Computed values

crystal	space group	functional	result
SrSn6Bi2	C2/m	r2SCAN+rVV10	mean Sr Bader volume 20.8 Å^3; mean Sn Bader volume 30.3 Å^3; mean Bi Bader volume 35.4 Å^3
SnTe4Tl2U	#10	r2SCAN+rVV10	mean Tl Bader volume 32.4 Å^3; mean U Bader volume 23.5 Å^3; mean Sn Bader volume 25.6 Å^3; mean Te Bader volume 41.3 Å^3
Fe3AuN	Pm-3m	DFT (r2SCAN)	mean Fe Bader volume 9.9 Å^3; mean Au Bader volume 20.1 Å^3; mean N Bader volume 8.8 Å^3
CoPdTiZn	#99	DFT (r2SCAN)	mean Ti Bader volume 9.6 Å^3; mean Co Bader volume 14.6 Å^3; mean Pd Bader volume 18.3 Å^3; mean Zn Bader volume 12.2 Å^3
AgCuI4Tl2	#121	r2SCAN+rVV10	mean Tl Bader volume 29.4 Å^3; mean Ag Bader volume 22.8 Å^3; mean Cu Bader volume 16.2 Å^3; mean I Bader volume 39.3 Å^3
CrPTa	#189	DFT (r2SCAN)	mean Ta Bader volume 13.6 Å^3; mean Cr Bader volume 10.4 Å^3; mean P Bader volume 16.3 Å^3
Al2V5W	#115	DFT (r2SCAN)	mean V Bader volume 12.7 Å^3; mean W Bader volume 24.4 Å^3; mean Al Bader volume 12.2 Å^3
N2SSiTi4	#187	DFT (r2SCAN)	mean Ti Bader volume 8.9 Å^3; mean Si Bader volume 21.0 Å^3; mean N Bader volume 11.6 Å^3; mean S Bader volume 18.2 Å^3
LaAu2In3	C2/m	DFT (r2SCAN)	mean La Bader volume 22.7 Å^3; mean Au Bader volume 26.6 Å^3; mean In Bader volume 23.1 Å^3
IrRh2W	#40	DFT (r2SCAN)	mean W Bader volume 12.7 Å^3; mean Rh Bader volume 14.1 Å^3; mean Ir Bader volume 15.9 Å^3
tin antimonide	#63	r2SCAN+rVV10	mean Sn Bader volume 27.8 Å^3; mean Sb Bader volume 31.7 Å^3
Au3Li	#221	DFT (r2SCAN)	mean Li Bader volume 3.3 Å^3; mean Au Bader volume 20.6 Å^3
CrSBr	Pmmn	r2SCAN+rVV10	mean Cr Bader volume 9.8 Å^3; mean S Bader volume 23.0 Å^3; mean Br Bader volume 33.9 Å^3
Au2Ba3In	#123	DFT (r2SCAN)	mean Ba Bader volume 28.6 Å^3; mean Au Bader volume 36.8 Å^3; mean In Bader volume 44.1 Å^3
Ag2As3Mg3O12	#15	DFT (r2SCAN)	mean Ag Bader volume 19.7 Å^3; mean Mg Bader volume 4.8 Å^3; mean As Bader volume 7.3 Å^3; mean O Bader volume 14.4 Å^3
C7H12AlBCl6N2	P21	r2SCAN+rVV10	mean N Bader volume 10.6 Å^3; mean H Bader volume 6.4 Å^3; mean Al Bader volume 4.5 Å^3; mean B Bader volume 2.7 Å^3; mean C Bader volume 9.5 Å^3; mean Cl Bader volume 33.8 Å^3
CaY3Se4	Cmmm	DFT (r2SCAN)	mean Ca Bader volume 13.4 Å^3; mean Y Bader volume 16.3 Å^3; mean Se Bader volume 32.9 Å^3
Sr3In2Bi3	Cmcm	r2SCAN+rVV10	mean Sr Bader volume 22.1 Å^3; mean In Bader volume 34.4 Å^3; mean Bi Bader volume 44.8 Å^3
Si4Ti3U2	#14	DFT (r2SCAN)	mean U Bader volume 21.2 Å^3; mean Ti Bader volume 11.2 Å^3; mean Si Bader volume 20.8 Å^3
HfPd2Zn3	P6/mmm	DFT (r2SCAN)	mean Hf Bader volume 16.3 Å^3; mean Pd Bader volume 18.3 Å^3; mean Zn Bader volume 13.7 Å^3
Pd4Sb3Sr2Y	#115	DFT (r2SCAN)	mean Sr Bader volume 19.8 Å^3; mean Y Bader volume 17.1 Å^3; mean Pd Bader volume 24.5 Å^3; mean Sb Bader volume 28.2 Å^3
LaZn4	I4/mmm	DFT (r2SCAN)	mean La Bader volume 23.1 Å^3; mean Zn Bader volume 18.4 Å^3
Br4HgIn2Sn	#12	r2SCAN+rVV10	mean Hg Bader volume 33.7 Å^3; mean In Bader volume 26.7 Å^3; mean Sn Bader volume 23.1 Å^3; mean Br Bader volume 34.8 Å^3
K3La3Se8U	#166	r2SCAN+rVV10	mean K Bader volume 22.2 Å^3; mean La Bader volume 22.4 Å^3; mean U Bader volume 21.1 Å^3; mean Se Bader volume 41.5 Å^3
Bi4CaLaY2	#10	r2SCAN+rVV10	mean Ca Bader volume 15.5 Å^3; mean La Bader volume 24.6 Å^3; mean Y Bader volume 17.8 Å^3; mean Bi Bader volume 47.3 Å^3
Y2IrCuGa4	Amm2	DFT (r2SCAN)	mean Y Bader volume 15.3 Å^3; mean Ir Bader volume 24.4 Å^3; mean Cu Bader volume 16.7 Å^3; mean Ga Bader volume 17.9 Å^3
LaRuSi2	#11	DFT (r2SCAN)	mean La Bader volume 21.3 Å^3; mean Ru Bader volume 20.3 Å^3; mean Si Bader volume 17.5 Å^3
AsF5Zn	#15	DFT (r2SCAN)	mean Zn Bader volume 9.0 Å^3; mean As Bader volume 14.9 Å^3; mean F Bader volume 13.8 Å^3
Bi4In15Sn	#123	r2SCAN+rVV10	mean In Bader volume 25.9 Å^3; mean Sn Bader volume 28.4 Å^3; mean Bi Bader volume 31.9 Å^3
AuIn4Ti5	#123	DFT (r2SCAN)	mean Ti Bader volume 13.3 Å^3; mean Au Bader volume 23.4 Å^3; mean In Bader volume 24.1 Å^3
GaHo4S9Sb	#41	DFT (r2SCAN)	mean Ho Bader volume 15.2 Å^3; mean Ga Bader volume 11.9 Å^3; mean Sb Bader volume 21.5 Å^3; mean S Bader volume 25.7 Å^3
Hf2La3N3O4	#44	DFT (r2SCAN)	mean La Bader volume 19.9 Å^3; mean Hf Bader volume 10.0 Å^3; mean O Bader volume 14.2 Å^3; mean N Bader volume 15.0 Å^3